cubic Ta6GeSi (Pm-3), +1% (110) biaxial strain; GGA-PBEsol; density of states within about 0.2 eV of the Fermi level: 1.033 states/eV per atom; energy relative to the unstrained cell: 2.747 meV/atom; mean in-plane stress, positive in tension: 2.865 GPa
Mn2Pd3Ag3 (I4mm), +1.5% uniaxial strain along [001], other dimensions held; GGA-PBE; mean distance to the nearest neighbour: 2.779 Å; shortest distance from Mn to its first shell of neighbours: 2.728 Å; longest distance from Mn to its first shell of neighbours: 3.017 Å
α-Ga2O3 (R-3c), -1% uniaxial strain along [0001]; GLLB-SC; hole mass (harmonic mean over directions): 1.563 m_e
copper(I) iodide, two-dimensional crystal; GGA-PBEsol; ionization energy: 4.7 eV
FeSbI (Pmn21); GW (G0W0 from PBEsol); calculated smallest direct gap: 0.789 eV
rhombohedral VSTe (R3m), external pressure of 2 GPa; vdW-DF-cx; net magnetic moment: 0.2 μB/atom
rhombohedral BST50 (R3m), -3% (0001) biaxial strain; PET-MAD-S 1.6 (machine-learned potential); energy relative to the unstrained cell: 24.86 meV/atom; mean in-plane stress, positive in tension: -11.37 GPa
monoclinic SbTaBr8 (P2/m); PBE+D3(BJ); calculated smallest direct gap: 0.430 eV